Calculations on the point defect V_O in celsian-type Al2BaGe2O8 (8f site at (0.05, 0.12, 0.99), most favorable growth conditions for the defect) with r²SCAN with HSE06 band edges (remark: further charges may be stable) yield a formation energy with Fermi level in mid gap of 1.51 eV.

Calculations on the point defect V_O in C14H13N5O5 (P-1) (Wyckoff site 2i, x = 0.38, y = 0.73, z = 0.93) with r²SCAN+rVV10 with HSE06 band edges (remark: Its formation energy is below zero at every Fermi level, so either the crystal takes up this defect in bulk, or a competing phase that would limit it isn't listed) yield a transition level above valence band (+1/0) of 0.21 eV and a transition level below conduction band (+1/0) of 2.36 eV.

Calculations on the (100) surface of Ga2SnO4 (Ama2) (ending in SnO over O and, on the other side, ending in O over Ga) with r²SCAN yield a mean surface energy of 0.75 J/m², a filled surface states above valence top of 0.21 eV, an empty surface states below conduction bottom of 0.12 eV and a mean tensile surface stress averaged over directions of 0.0 N/m.

Calculations on MoCs2S4 (101) (Pnma) (2 S termination above Cs) with r²SCAN+rVV10 yield an outer atoms move out from slab middle (S) of -0.06 Å.

Calculations on the (10-10) surface of Zr5Pb3Se (P63/mcm) (ending in Pb over Zr) with r²SCAN yield a tensile surface stress averaged over directions of 2.7 N/m.

With r²SCAN, we obtain for NbGa4O8 (010) (C2/m) (NbGa4O8 termination above NbGa4O8) a surface energy of 1.24 J/m².

With r²SCAN+rVV10 with HSE06 band edges, we obtain for the point defect S_i in NbAg3S4 (P-43m) (remark: further charges may be stable) a transition level above valence band (0/-1) of 2.11 eV and a transition level below conduction band (0/-1) of 0.45 eV.

Calculations on the point defect Co_Al in cubic AlP with r²SCAN with HSE06 band edges yield a zero phonon line (electron capture at charge 0) of 1.41 eV, a relaxation energy (electron capture at charge 0) of 0.25 eV, a mean phonon energy (electron capture at charge 0) of 45 meV, a lower bound on the Huang Rhys factor (electron capture at charge 0) of 5.5, a classical barrier to nonradiative capture (electron capture at charge 0) of 1.39 eV and an emission peak if radiative (electron capture at charge 0) of 1.17 eV.

Calculations on NiMg5O6 (111) (C2/m) (Mg2O2 termination above MgNiO2, from the bulk band edges) with HSE06 yield an ionization energy of 5.82 eV.

With r²SCAN with HSE06 band edges, we obtain for Pd vacancy in ZnPdF6 (R-3) (remark: further charges may be stable) an emission width at 300 K (hole capture at charge -1) of 0.42 eV.

With r²SCAN+rVV10, we obtain for C22H24CuN4O4 (111) (P-1) (H termination above half a layer of H, half a layer of H and NH) a surface energy of 0.17 J/m².

Calculations on Rh6Ti2B (100) (Fm-3m) (Ti2Rh2 termination above Rh4B) with r²SCAN yield a work function of 4.64 eV.

With r²SCAN, we obtain for the (10-10) surface of IrSb (P63/mmc) (ending in Sb over 2 Ir) a surface energy of 0.97 J/m².

Calculations on O vacancy in Ca2ScSbO6 (P21/c) (site 4e at 0.36 0.21 0.05) with r²SCAN with HSE06 band edges (remark: further charges may be stable) yield a unpaired electrons (charge +2) of 0.00, a unpaired electrons (charge +1) of 1 and a unpaired electrons (charge 0) of 0.00.

With r²SCAN, we obtain for quadruple perovskite V4Cu3AgO12 (100) (half a layer of V termination above 4 O) a surface energy of 0.98 J/m².

With r²SCAN+rVV10, we obtain for Ga7InSb8 (100) (F-43m) (half a layer of Ga termination above 4 Sb) a tensile surface stress averaged over directions of 0.3 N/m.

Calculations on AgSrSeF (001) (P4/nmm) (half a layer of Ag termination above Se, from the bulk band edges) with r²SCAN yield an ionization energy of 5.43 eV.

With r²SCAN with HSE06 band edges, we obtain for the point defect N_O in V2O5 (Cc) (Wyckoff position 4a (0.33, 0.5, 0.32)) (remark: further charges may be stable) a zero phonon line (hole capture at charge -1) of 1.56 eV, a relaxation energy (hole capture at charge -1) of 0.84 eV, a mean phonon energy (hole capture at charge -1) of 69 meV, a lower bound on the Huang Rhys factor (hole capture at charge -1) of 12.2, a classical barrier to nonradiative capture (hole capture at charge -1) of 0.15 eV and an emission peak if radiative (hole capture at charge -1) of 0.72 eV.

Calculations on 2H-BaNiO3 (P63/mmc) with r²SCAN with HSE06 band edges (remark: only lower bounds) yield a p type limit above valence band of 0.94 eV and a n type limit below conduction band of 0.01 eV.

With HSE06, we obtain for the point defect Cl_O in PtOF2 (Pca21) (remark: further charges may be stable) a transition level above valence band (+1/0) of 1.62 eV and a transition level below conduction band (+1/0) of 0.79 eV.

With r²SCAN, we obtain for V2B3 (010) (Cmcm) (V termination above B) a tensile surface stress averaged over directions of 2.8 N/m.

Calculations on Sn4RuMg (101) (I4/mcm) (half a layer of Mg termination above Sn) with r²SCAN yield a work function of 4.00 eV.

Calculations on the point defect V_Sr in Sr7GeN6 (Pbcn) (Wyckoff 8d, x = 0.04, y = 0.24, z = 0.52) with r²SCAN with HSE06 band edges yield a unpaired electrons (charge +1) of 1, a unpaired electrons (charge 0) of 0.00 and a unpaired electrons (charge -2) of 0.00.

With r²SCAN+rVV10, we obtain for the (100) surface of La2OSe2 (Pnma) (ending in Se over La) a surface energy of 0.59 J/m².

Calculations on Cu-site vanadium in 3R-InCuO2 with r²SCAN with HSE06 band edges (remark: further charges may be stable) yield a unpaired electrons (charge +2) of 2 and a unpaired electrons (charge +1) of 3.

With r²SCAN+rVV10, we obtain for GeVTe6 (20-1) (C2/m) (Te termination above Te and Te) an outer atoms move out from slab middle (Te) of 0.02 Å.

Calculations on half-Heusler BiNiTm (110) (BiNiTm termination above BiNiTm, from the bulk band edges) with HSE06 (remark: 4f levels left out) yield an electron affinity of 3.34 eV.

Calculations on the point defect Se_As in CsAsSe2 (Pbca) with r²SCAN+rVV10 with HSE06 band edges yield a unpaired electrons (charge +1) of 0.00, a unpaired electrons (charge 0) of 1 and a unpaired electrons (charge -1) of 0.00.

With r²SCAN, we obtain for the La_Hf–Y_Zr center in ZrHfO4 (Pc) (atomically ordered alloy) a binding energy (positive if they attract) (La_Hf(-1) + Y_Zr(-1) → La_Hf–Y_Zr(-2)) of -0.09 eV.

With r²SCAN with HSE06 band edges, we obtain for the point defect Mg_Sc in double perovskite ScBa2SbO6 (defect formation energy minimized over growth conditions) (remark: further charges may be stable) a formation energy with Fermi level in mid gap of -1.30 eV.

Calculations on the neutral point defect V_Te in Cd3MgTe4 (P-43m) (Te-rich conditions) with r²SCAN+rVV10 yield a formation energy of 3.04 eV.

With HSE06, we obtain for Cu2SiSe2S (100) (Cmc21) (Se termination above Cu, from the bulk band edges) an electron affinity of 3.53 eV.